| Compound | Space group | Case | Method | Result |
|---|---|---|---|---|
| AgBiO2 | C2/m | - | PBEsol0 | largest normal-mode wavenumber at the simulation cell's Brillouin-zone center 623.6 cm-1 |
| strontium titanium trioxide | Imma | - | r2SCAN+D3(BJ) | largest normal-mode wavenumber at the simulation cell's Brillouin-zone center 846.4 cm-1 |
| ScGaS3 | P21/m | - | PET-OMat-S+D3(BJ) (machine-learned potential) | largest normal-mode wavenumber at the simulation cell's Brillouin-zone center 393.5 cm-1 |
| strontium calcium iodide (SrCa2I6) | P-6 | - | r2SCAN | largest normal-mode wavenumber at the simulation cell's Brillouin-zone center 131.3 cm-1 |
| RhBiS | P213 | - | PET-OMat-S+D3(BJ) (machine-learned potential) | largest normal-mode wavenumber at the simulation cell's Brillouin-zone center 310.9 cm-1 |
| Ga2Te3 | I41md | - | PBEsol | largest normal-mode wavenumber at the simulation cell's Brillouin-zone center 252.5 cm-1 |
| copper rhodium sulfide (CuRhS2) | P-3m1 | - | r2SCAN | largest normal-mode wavenumber at the simulation cell's Brillouin-zone center 331.9 cm-1 |
| ZnHg3SeS2Te | Cm | - | PET-OMAD-S (machine-learned potential) | largest normal-mode wavenumber at the simulation cell's Brillouin-zone center 274.3 cm-1; formation energy referenced to the R3m phases of Hg3ZnS3Te and Hg3ZnSe3Te 1.627 meV/atom |
| Sc2AsPO6 | R3m | - | LDA | largest normal-mode wavenumber at the simulation cell's Brillouin-zone center 847.8 cm-1; orientationally averaged effective hole mass (harmonic average) 3.943 m₀; VRH shear modulus G 30.00 GPa; Hill Young's modulus EH 81.83 GPa; elastic modulus C11 197.9 GPa; elastic modulus C12 127.3 GPa |
| cesium zinc phosphide (Cs4ZnP2) | R-3m | - | HSE06 | largest normal-mode wavenumber at the simulation cell's Brillouin-zone center 402.3 cm-1 |
| cadmium mercury telluride (CdHgTe2) | Pmn21 | - | PBEsol | largest normal-mode wavenumber at the simulation cell's Brillouin-zone center 154.3 cm-1; formation energy referenced to the P42/mnm phases of CdTe and HgTe 3.861 meV/atom |
| potassium lithium oxide (K5Li3O4) | P-43m | - | MACE-MPA-0 (machine-learned potential) | largest normal-mode wavenumber at the simulation cell's Brillouin-zone center 361.6 cm-1 |
| ZnCd3Se4 | Amm2 | - | HSE06 | largest normal-mode wavenumber at the simulation cell's Brillouin-zone center 202.0 cm-1; formation energy referenced to the P42/mnm phases of CdSe and ZnSe 12.17 meV/atom |
| Mg4TeO7 | R3 | - | PBEsol | largest normal-mode wavenumber at the simulation cell's Brillouin-zone center 796.4 cm-1 |
| PdKRbBr2Cl2 | P2/m | - | LDA | largest normal-mode wavenumber at the simulation cell's Brillouin-zone center 341.9 cm-1 |
| Cu2HgIn2SeS4 | Cm | - | r2SCAN | largest normal-mode wavenumber at the simulation cell's Brillouin-zone center 327.2 cm-1; formation energy referenced to the Cm phases of Cu2HgIn2S5 and Cu2HgIn2Se5 4.641 meV/atom |
| H2InBr5 | P1 | - | r2SCAN+D3(BJ) | largest normal-mode wavenumber at the simulation cell's Brillouin-zone center 2389 cm-1 |
| CdZnHg2Se3Te | Cm | - | r2SCAN | largest normal-mode wavenumber at the simulation cell's Brillouin-zone center 188.8 cm-1; formation energy referenced to the Cm phases of CdZn3Se3Te and CdHg3Se3Te 9.529 meV/atom |
| SnThK2Se2S2 | P2/m | - | r2SCAN | largest normal-mode wavenumber at the simulation cell's Brillouin-zone center 266.5 cm-1; formation energy referenced to the P2/m phases of K2ThSnSe4 and K2ThSnS4 20.97 meV/atom |
| elpasolite LuNaCs2F6 | - | - | SevenNet-0+D3(BJ) (machine-learned potential) | largest normal-mode wavenumber at the simulation cell's Brillouin-zone center 475.9 cm-1 |
| Cd4TeS3 | P-43m | - | r2SCAN | largest normal-mode wavenumber at the simulation cell's Brillouin-zone center 263.3 cm-1; formation energy referenced to the F-43m phases of CdTe and CdS 32.00 meV/atom |
| KH2N | Cm | - | PBEsol | largest normal-mode wavenumber at the simulation cell's Brillouin-zone center 3360 cm-1 |
| cesium rubidium gold iodide (Cs5RbAu4I2) | C2/m | - | r2SCAN | largest normal-mode wavenumber at the simulation cell's Brillouin-zone center 89.54 cm-1; formation energy referenced to the Immm phases of Cs3Au2I and Rb3Au2I 0.162 meV/atom |
| SnAl4Ga2La4Ge | Imm2 | - | MACE-MPA-0 (machine-learned potential) | largest normal-mode wavenumber at the simulation cell's Brillouin-zone center 338.4 cm-1 |
| germanium(IV) selenide | Pbcn | - | HSE06 | largest normal-mode wavenumber at the simulation cell's Brillouin-zone center 265.9 cm-1 |
| GaAl3S4F4 | P3m1 | - | HSE06+D3 | largest normal-mode wavenumber at the simulation cell's Brillouin-zone center 835.4 cm-1; formation energy referenced to the P3m1 phases of GaSF and AlSF 0.334 meV/atom |
| Cu5AgO2 | Cm | - | r2SCAN | largest normal-mode wavenumber at the simulation cell's Brillouin-zone center 538.0 cm-1 |
| Ir4SO3Cl4 | P3m1 | - | HSE06+D3 | largest normal-mode wavenumber at the simulation cell's Brillouin-zone center 548.1 cm-1 |
| Cs2KMoF6 | Fm-3m | - | r2SCAN | largest normal-mode wavenumber at the simulation cell's Brillouin-zone center 527.5 cm-1 |
| CaSrSF2 | I4mm | superlattice with a 1 + 1 repeat | r2SCAN | largest normal-mode wavenumber at the simulation cell's Brillouin-zone center 359.8 cm-1 |
| SnGeO2 | P4mm | - | LDA | largest normal-mode wavenumber at the simulation cell's Brillouin-zone center 556.8 cm-1 |
| vanadous chloride | C2/m | strained +3% in shear between [010] and [001] | r2SCAN+D3(BJ) | largest normal-mode wavenumber at the simulation cell's Brillouin-zone center 317.5 cm-1; max. atomic spin moment ms 2.562 Bohr magnetons; energy difference ΔE with respect to the unstrained lattice 0.471 meV/atom; tangential stress 0.237 GPa |